r2SCAN gives Fe₂Pt₃Al (Cmmm, No. 65) a net moment of 1.2 μB/atom.